DFT results

According to PET-MAD-S 1.6 (machine-learned potential), As1 Bi1 In2 in P-4m2 has a mean atomic volume of 26 Å³ per atom.
At the SevenNet-l3i5 (machine-learned potential) level, Cr1 Nd2 O6 V1 in P4/mmm (at p = 8 GPa) shows a mean atomic volume of 11 Å³ per atom.
According to DFT (PBE), Al4 In1 N8 Sc3 in R-3m has a mean atomic volume of 10 Å³ per atom.
At the r2SCAN meta-GGA level, Al5 Cu1 Nb1 Ti1 in P4/mmm (-2% (001) biaxial strain) shows a mean atomic volume of 15 Å³ per atom.